First-principles data

| crystal | case | method | remark | result |
|---|---|---|---|---|
| O2 adsorbed on α-cristobalite SiO2(101) with 4.9 Si-H per nm² | coverage 0.61 per nm², intact | r2SCAN+rVV10 | at best metastable, as a reacted form is lower in r2SCAN+rVV10 | surface deformation energy 0.00 eV; E_def(adsorbate) 0.00 eV; interaction energy between the deformed adsorbate and the deformed surface -0.14 eV; nonlocal vdW term of the adsorption energy -0.09 eV; ZPE change on adsorption 0.02 eV; highest harmonic ν̃ of the adsorbate 1622 cm-1 |
| SiMe3Cl adsorbed on bare tetragonal SrTiO3(001), SrO-ended | coverage 0.83 per nm², intact | r2SCAN+rVV10 | the real surface's reconstruction is left out; at best metastable, as a reacted form is lower in r2SCAN+rVV10 | surface deformation energy 0.01 eV; E_def(adsorbate) 0.06 eV; interaction energy between the deformed adsorbate and the deformed surface -0.71 eV; nonlocal vdW term of the adsorption energy -0.31 eV |
| Si(OEt)4 adsorbed on bare Cu(100) | coverage 0.99 per nm², intact | r2SCAN+rVV10 | - | surface deformation energy 0.06 eV; E_def(adsorbate) 0.28 eV; interaction energy between the deformed adsorbate and the deformed surface -1.77 eV; nonlocal vdW term of the adsorption energy -0.94 eV |
| SiHCl3 on the bare (10-10) surface of wurtzite ZnO | coverage 0.75 per nm², intact | r2SCAN+rVV10 | at best metastable, as a reacted form is lower in r2SCAN+rVV10 | surface deformation energy 1.41 eV; E_def(adsorbate) 3.08 eV; interaction energy between the deformed adsorbate and the deformed surface -6.50 eV; nonlocal vdW term of the adsorption energy -0.39 eV; ZPE change on adsorption 0.02 eV; highest harmonic ν̃ of the adsorbate 1570 cm-1 |
| EtSH adsorbed on bare TiC(100) | coverage 0.82 per nm², intact | r2SCAN+rVV10 | at best metastable, as a reacted form is lower in r2SCAN+rVV10 | surface deformation energy 0.05 eV; E_def(adsorbate) 0.03 eV; interaction energy between the deformed adsorbate and the deformed surface -0.91 eV; nonlocal vdW term of the adsorption energy -0.32 eV |
| Ti(NMe2)4 adsorbed on bare rutile TiO2(110) | coverage 0.87 per nm², intact | r2SCAN+rVV10 | partly dissociated, with a bond stretched by over 18%; at best metastable, as a reacted form is lower in r2SCAN+rVV10 | surface deformation energy 1.46 eV; E_def(adsorbate) 2.15 eV; interaction energy between the deformed adsorbate and the deformed surface -5.05 eV; nonlocal vdW term of the adsorption energy -0.95 eV |
| NF3 adsorbed on bare rutile SnO2(110) | coverage 0.78 per nm², intact | r2SCAN+rVV10 | at best metastable, as a reacted form is lower in r2SCAN+rVV10 | surface deformation energy 0.03 eV; E_def(adsorbate) 0.04 eV; interaction energy between the deformed adsorbate and the deformed surface -0.64 eV; nonlocal vdW term of the adsorption energy -0.23 eV; ZPE change on adsorption 0.04 eV; highest harmonic ν̃ of the adsorbate 1087 cm-1 |
| SiHCl3 on bare La2O3(0001) in its hexagonal polymorph | coverage 0.83 per nm², intact | r2SCAN+rVV10 | at best metastable, as a reacted form is lower in r2SCAN+rVV10 | surface deformation energy 0.67 eV; E_def(adsorbate) 1.90 eV; interaction energy between the deformed adsorbate and the deformed surface -4.14 eV; nonlocal vdW term of the adsorption energy -0.37 eV; ZPE change on adsorption 0.02 eV; highest harmonic ν̃ of the adsorbate 2008 cm-1 |
| OH adsorbed on bare amorphous HfO2 | coverage 0.84 per nm², intact | r2SCAN+rVV10 | one small patch, and a learned potential made the glass | surface deformation energy 2.29 eV; E_def(adsorbate) 0.01 eV; interaction energy between the deformed adsorbate and the deformed surface -4.36 eV; nonlocal vdW term of the adsorption energy -0.09 eV; ZPE change on adsorption 0.13 eV; highest harmonic ν̃ of the adsorbate 3848 cm-1 |
| acetic acid adsorbed on Si(111), with one OH on each top Si atom | coverage 0.87 per nm², intact | r2SCAN+rVV10 | an idealized termination | surface deformation energy 0.29 eV; E_def(adsorbate) 0.06 eV; interaction energy between the deformed adsorbate and the deformed surface -1.19 eV; nonlocal vdW term of the adsorption energy -0.22 eV |
| clean beta-phase Si3N4(0001) substrate after C2H4 adsorption | coverage 0.67 per nm², intact | r2SCAN+rVV10 | the surface is metastable, as it has a lower form | surface deformation energy 1.24 eV; E_def(adsorbate) 3.17 eV; interaction energy between the deformed adsorbate and the deformed surface -7.14 eV; nonlocal vdW term of the adsorption energy -0.23 eV; ZPE change on adsorption 0.16 eV; highest harmonic ν̃ of the adsorbate 3086 cm-1 |
| N2O adsorbed on the clean GaN(10-10) surface | coverage 1.01 per nm², intact | r2SCAN+rVV10 | - | surface deformation energy 0.60 eV; E_def(adsorbate) 3.33 eV; interaction energy between the deformed adsorbate and the deformed surface -5.07 eV; nonlocal vdW term of the adsorption energy -0.20 eV; ZPE change on adsorption 0.03 eV; highest harmonic ν̃ of the adsorbate 1433 cm-1 |